{"compound": "CsRbK2Br4", "space_group": "#10", "method": "PET-OMat-S+D3(BJ) (machine-learned potential)", "remark": "without LO-TO splitting", "maximum zone-center phonon frequency (no LO-TO splitting) [cm⁻¹]": 125}
{"compound": "Sc3Rh3Fe2CoCd3", "space_group": "#44", "method": "HSE12s", "remark": "doubtful: it relaxed to a cell whose proportions differ from the given one's by over 8%", "density of states within about 0.4 eV of the Fermi energy [states/eV per atom]": 0.546, "degree of spin polarisation around EF [%]": -21.80, "largest local magnetic moment (spin contribution) [μ_B]": 3.552, "energy of mixing ΔE_mix (reference states: ScRhFeCd and ScRhCoCd, both in space group F-43m) [meV/atom]": 10.88}
{"compound": "Sc2H2FBr3", "space_group": "#156", "method": "HSE06+D3", "mean atomic volume [Å³ per atom]": 17.3}
{"compound": "BaCuInSi2", "space_group": "#119", "method": "LAK", "density of states within about 0.2 eV of the Fermi energy [states/eV per atom]": 0.180}
{"compound": "α-Ti", "space_group": "P63/mmc", "method": "DFT-r2SCAN", "remark": "without LO-TO splitting", "maximum zone-center phonon frequency (no LO-TO splitting) [cm⁻¹]": 171}
{"compound": "Na3LuCl6", "space_group": "#146", "method": "DFT-r2SCAN", "E_form [eV atom⁻¹]": -2.30}
{"compound": "Cs2SnH6", "space_group": "#225", "method": "DFT-HSE06", "theoretical min. direct gap [eV]": 3.135}
{"compound": "In3AlAs3Sb", "space_group": "#25", "method": "DFT-PBEsol", "G_VRH [GPa]": 27.00, "Hill Young's modulus EH [GPa]": 69.58, "ν_VRH": 0.288, "Vickers hardness predicted by an empirical model [GPa]": 4.077, "longitudinal sound velocity vl (polycrystalline) [km/s]": 4.140, "transverse wave speed cT in a polycrystalline solid [km/s]": 2.258}
{"compound": "HgCd5S3Se3", "space_group": "#156", "method": "PBE0", "theoretical band gap [eV]": 1.89}
{"compound": "RaPdBr6", "space_group": "R-3m", "method": "DFT-HSE06", "mean atomic volume [Å³ per atom]": 33.1}
{"compound": "4H-SiC", "space_group": "P63mc", "system": "-0.5% biaxial strain in the (11-20) plane", "method": "DD-r2SCANH", "theoretical min. direct gap [eV]": 4.684, "expt.": "unstrained SiC (cubic, F-43m): smallest direct gap = 6.0 eV (300 K)"}
{"compound": "Sr5AsP7", "space_group": "Cm", "method": "PET-OMat-S (machine-learned potential)", "G_VRH [GPa]": 28.44, "Hill Young's modulus EH [GPa]": 69.86, "ν_VRH": 0.228, "longitudinal sound velocity vl (polycrystalline) [km/s]": 4.794, "transverse wave speed cT in a polycrystalline solid [km/s]": 2.845, "elastic-constant Debye temperature TD [K]": 314.5}
{"compound": "Ba4SSe3", "space_group": "#65", "system": "+1.2% biaxial strain in the (100) plane", "method": "r2SCAN+SOC", "theoretical band gap [eV]": 2.30}
{"compound": "Nb2C", "space_group": "#164", "method": "DFT-PBEsol", "density of states within about 0.2 eV of the Fermi energy [states/eV per atom]": 0.491, "average Fermi velocity [10⁵ m/s]": 2.945}
{"compound": "MnAl", "space_group": "#221", "system": "+0.8% biaxial strain in the (110) plane", "method": "optPBE-vdW", "mean atomic volume [Å³ per atom]": 12.9}
{"compound": "Li2PbGeTe3Se", "space_group": "#8", "method": "DFT-HSE06", "theoretical band gap [eV]": 1.59}